Computed values

Formula & Case & Functional & Remark & Reactive chemisorption energy, gas-phase reference (negative = exothermic) [eV] \\
\hline
AlMe3 adsorbed on α-cristobalite SiO2(101) with 4.9 OCH3 per nm² & coverage 0.61 per nm², reacted: split into AlC2H6 (on O) and C2H6 (with CH3 from the surface, unbound), 1 Al-C bond opened & RPBE-D3//r2SCAN+rVV10 & not checked against measurements; counts from the monomer, though the vapour can be largely dimers; other products may be lower & -2.98 \\
Hf(MeCp)2Me(OMe) adsorbed on bare RuO2(110) & coverage 0.85 per nm², reacted: its Hf on 1 O, rearranged, and in the adsorbate 4 Hf-C bonds opened and 1 C-C bond formed & vdW-DF2 & the same calculation in r2SCAN+rVV10 missed its lab check; other products may be lower & -3.03 \\
CF$_3$COOH on clean NiSi(010) (Pnma setting, b the shortest axis) & coverage 0.89 per nm², reacted: split into OH (on Si) and C2OF3 (on Ni and Si), 1 C-O bond opened & r2SCAN+rVV10 & not checked against measurements; the thin slab distorts; the surface is metastable, as it has a lower form; other products may be lower & -3.32 \\
H$_2$S on the bare (001) surface of anatase TiO$_2$ & coverage 0.78 per nm², reacted: split into SH (on Ti) and H (on O), 1 S-H bond opened & RPBE-D3//r2SCAN+rVV10 & not checked against measurements; the real surface's reconstruction is left out; other products may be lower & -1.41 \\
ZnMe2 adsorbed on Si(100)-(2×1), with one Cl on each dimer atom & coverage 0.85 per nm², reacted: split into ZnCH3Cl (with Cl from the surface, unbound) and CH3 (on Si), 1 Zn-C bond opened & RPBE-D3//r2SCAN+rVV10 & not checked against measurements; other products may be lower & -0.95 \\
CF on 1 ML fcc-site H preadsorbed on Ru(0001) & coverage 0.99 per nm², reacted: CHF (with H from the surface, on Ru) & RPBE & not checked against measurements; other products may be lower & -3.61 \\
BuSH adsorbed on bare θ-TaN(0001), ending in Ta & coverage 1.12 per nm², reacted: split into C4H8 (on Ta), S (on Ta) and 2 × H (on Ta), 1 S-C, 1 C-H and 1 S-H bonds opened & r2SCAN+rVV10 & this method missed its lab check; the surface is metastable, as it has a lower form; other products may be lower & -6.78 \\
Hf(MeCp)2Me(OMe) adsorbed on bare Co(0001) & coverage 0.68 per nm², reacted: split into HfC13H17O (on Co) and CH3 (on Co), 3 Hf-C bonds opened & vdW-DF2 & the same calculation in r2SCAN+rVV10 missed its lab check; other products may be lower & -0.19 \\
AlMe3 adsorbed on amorphous Al2O3 with 7.2 F per nm² & coverage 0.90 per nm², reacted: split into AlC2H6 (on F) and CH3 (on Al), 1 Al-C bond opened & rev-vdW-DF2//r2SCAN+rVV10 & not checked against measurements; one small patch, and a learned potential made the glass; counts from the monomer, though the vapour can be largely dimers; the surface is metastable, as it has a lower form; other products may be lower & -1.85 \\
Zn(C2H5)2 adsorbate on the bare Rh(111) surface & coverage 1.01 per nm², reacted: split into ZnC2H5 (on Rh) and C2H5 (on Rh), 1 Zn-C bond opened & r2SCAN+rVV10 & this method missed its lab check & -2.61 \\
benzotriazole adsorbed on hydroxylated monoclinic ZrO2(-111), with 4.5 bridging OH per nm² & coverage 0.75 per nm², reacted: split into C6H4N3 (on Zr) and H (on O), 1 N-H bond opened & ωB97M-V//r2SCAN+rVV10 & not checked against measurements; other products may be lower & -2.13 \\
Cu(100) with adsorbed SiH$_2$Cl$_2$ and no other surface species or termination layer & coverage 0.99 per nm², reacted: split into SiH2Cl (on Cu) and Cl (on Cu), 1 Si-Cl bond opened & r2SCAN+rVV10 & this method missed its lab check; other products may be lower & -1.81 \\
Hf(OMe)4 adsorbed on Si0.5Ge0.5(100)-(2×1), with one H on each dimer atom & coverage 0.82 per nm², reacted: its Hf on 1 Ge, 1 of its O on 1 Si, inserted into a surface bond, and in the surface 1 Ge-Si bond opened & rev-vdW-DF2//r2SCAN+rVV10 & not checked against measurements; one random arrangement of the alloy; counts from the monomer, though the vapour can be largely dimers; other products may be lower & -0.49 \\
MoO$_2$Cl$_2$ on the unhydroxylated clean wz-ZnO(10$\bar{1}$0) surface & coverage 0.75 per nm², reacted: split into MoO2Cl (on O and Zn) and Cl (on Zn), 1 Mo-Cl bond opened & r2SCAN+rVV10 & not checked against measurements; other products may be lower & -3.28 \\
GaMe3 adsorbed on bare bixbyite In2O3(111) & coverage 0.56 per nm², reacted: split into GaC2H6 (on O) and CH3 (on O), 1 Ga-C bond opened & r2SCAN+rVV10 & not checked against measurements; electrons probably enter the slab's conduction band, so it's sensitive to the cell and method; other products may be lower & -2.08 \\
Ti(NMe2)4 adsorbed on bare Ti(0001) & coverage 0.84 per nm², reacted: split into TiC8H22N4 (on Ti) and 2 × H (on Ti), 1 Ti-N and 3 C-H bonds opened and 1 Ti-C and 1 Ti-H bonds formed & r2SCAN+rVV10 & this method missed its lab check; the slab's magnetism is unchecked; the slab's magnetism is probably much exaggerated; other products may be lower & -7.25 \\